First-principles data

Crystal & Symmetry & System & Method & Remark & Result \\
\hline
In4Al2P3Sb3 & Cm & +3.6% uniaxial strain along [100] & PET-OMat-S (machine-learned potential) & - & strain-induced change in total energy 7.026 meV per atom; longitudinal stress in uniaxial tension (+) or compression (−) 2.196 GPa \\
C4Hf3Ti & Pmmm & ε_biax = -2% in the (001) plane & PET-OMAD-S (machine-learned potential) & - & strain-induced change in total energy 14.73 meV per atom; mean in-plane stress (negative in compression) -10.56 GPa \\
S5Se5Sn3Ti2 & P3m1 & ε_biax = +3% in the (0001) plane & PBE+D3(BJ) & - & strain-induced change in total energy 15.98 meV per atom; mean in-plane stress (negative in compression) 3.697 GPa \\
Ca2H6Os & Fm-3m & ε_biax = +2% in the (110) plane & GGA-PBEsol & - & strain-induced change in total energy 2.509 meV per atom; mean in-plane stress (negative in compression) 2.544 GPa \\
HfTiTa2Si8 & Pm & -3.6% biaxial strain in the (001) plane & PET-OMAD-S (machine-learned potential) & - & strain-induced change in total energy 38.64 meV per atom; mean in-plane stress (negative in compression) -12.11 GPa \\
MoTaW & Fmm2 & ε_biax = +3% in the (001) plane & EAM (force field) & - & strain-induced change in total energy 35.62 meV per atom; mean in-plane stress (negative in compression) 10.92 GPa \\
K5AgS3 & P-62m & -1.5% biaxial strain in the (0001) plane & GGA-PBEsol & - & strain-induced change in total energy 3.058 meV per atom; mean in-plane stress (negative in compression) -1.005 GPa \\
zinc blende cadmium selenide & - & +1% uniaxial deformation along [110], cell otherwise fixed & LDA & - & strain-induced change in total energy 0.627 meV per atom; longitudinal stress in uniaxial tension (+) or compression (−) 0.870 GPa \\
Pt8GeSi3 & P2/m & +0.5% biaxial strain in the (001) plane & PET-OMAD-S (machine-learned potential) & - & strain-induced change in total energy 0.680 meV per atom; mean in-plane stress (negative in compression) 1.377 GPa \\
marcasite-type RuTe2 & Pnnm & +2.4% uniaxial strain along [100] & PBE+rVV10L & - & strain-induced change in total energy 5.139 meV per atom; longitudinal stress in uniaxial tension (+) or compression (−) 3.014 GPa \\
LaAgSb2 & P4/nmm & +2.4% biaxial strain in the (100) plane, other dimensions held & PET-OMAD-S (machine-learned potential) & - & strain-induced change in total energy 12.07 meV per atom; mean in-plane stress (negative in compression) 3.053 GPa \\
C5Hf2Ta3 & C2/m & -3% uniaxial deformation along [010], cell otherwise fixed & GGA-PBE & doubtful & strain-induced change in total energy 24.89 meV per atom \\